First-principles data

Calculations on the Cu_Al–F_Al pair (with F off-center) in aluminium (Al) in Fm-3m (108-site supercell) with r2SCAN (remark: this method missed its lab check on indium's pairs in Cu and Ag; may include binding to the vacancy beside F; may not be converged with the k-mesh) yield a binding energy (of the most stable configuration found, positive if they attract) of 0.113 eV.
Calculations on a pair of substitutional In and Pt atoms on the Cu sublattice of copper (Cu) in Fm-3m (108-site supercell, 2.66 Å apart, on lattice sites 2.53 Å apart, sharing 4 host neighbours) with RPBE on rescaled r²SCAN geometries (remark: the same calculation in r2SCAN missed its lab check on indium's pairs in Cu and Ag) yield a binding energy (positive if they attract) of 0.057 eV.